{"compound": "VIn15Se16", "space_group": "P3m1", "method": "r2SCAN+D3(BJ)-ATM", "largest spin moment on one atom [μB]": 1.969}
{"compound": "CsGaH4", "space_group": "Pnma", "system": "(100) surface plane, t_film = 9.9 Å", "method": "vdW-DF-cx", "electron affinity [eV]": 0.88}
{"compound": "PtAuPdCu3", "space_group": "I4/mmm", "method": "PET-OMat-S (machine-learned potential)", "volume [Å³/atom]": 14.1}
{"compound": "La2Pt6Ga", "space_group": "C2/m", "method": "LDA", "remark": "doubtful: it includes the strain energy of another functional's geometry", "energy of formation [eV/atom]": -0.90}
{"compound": "Sc4CoPd2Zn", "space_group": "R-3m", "method": "BEEF-vdW", "density of states within about 0.4 eV of the Fermi level [states/eV per atom]": 0.709}
{"compound": "Zr6GaBi2", "space_group": "P-62m", "method": "r2SCAN", "energy of formation [eV/atom]": -0.54}
{"compound": "AcLaTl2Te3Se", "space_group": "Pm", "method": "PBEsol", "longitudinal speed of sound in a polycrystal [km/s]": 2.724, "transverse speed of sound in a polycrystal [km/s]": 1.537, "elastic Debye temperature [K]": 154.1}
{"compound": "L12 PtNi3", "space_group": "Pm-3m", "system": "Rh substituting for Ni, on 1 of 24 sublattice sites", "method": "SevenNet-l3i5 (machine-learned potential)", "substitution energy [eV]": 0.50}
{"compound": "ordered Ga0.8Al0.2As0.4Sb0.6", "space_group": "Cm", "system": "neutral Ga-on-Sb antisite (site 2 of 3), 30-atom simulation cell, with respect to the elemental phases", "method": "PBEsol", "defect formation energy [eV]": 1.25}
{"compound": "CoAgCu4", "space_group": "P4mm", "system": "(110) surface, 3.7 Å film", "method": "r2SCAN+rVV10", "surface energy [J/m2]": 1.82}
{"compound": "Pd2SeS3", "space_group": "P21", "system": "(100) surface, 11.5 Å film", "method": "r2SCAN", "electron affinity [eV]": 4.66}
{"compound": "ordered Ba0.5Ca0.5IrN", "space_group": "P-4m2", "system": "neutral Ir interstitial, supercell size: 24 atoms", "method": "PBEsol", "density of states within about 0.4 eV of the Fermi level [states/eV per atom]": 0.327}
{"compound": "Pd6AuIn8", "space_group": "R-3", "system": "(11-20) surface plane, t_film = 7.8 Å", "method": "HSE06", "work function [eV]": 4.40}
{"compound": "Cu6InO8Cl", "space_group": "Fm-3m", "method": "SG4", "density of states within about 0.4 eV of the Fermi level [states/eV per atom]": 0.476}
{"compound": "ordered Ga0.125Al0.875N", "space_group": "Fmm2", "system": "neutral N vacancy (site 2 of 5), 64-atom simulation cell, with respect to the elemental phases", "method": "PET-OMat-S (machine-learned potential)", "defect formation energy [eV]": 3.40}
{"compound": "RaMnTeO6", "space_group": "P312", "system": "neutral O vacancy, supercell size: 27 atoms", "method": "PBEsol", "remark": "doubtful: the cell isn't fully relaxed", "computed widest gap near the Fermi level [eV]": 0.844, "computed gap between filled and empty levels [eV]": 0.844}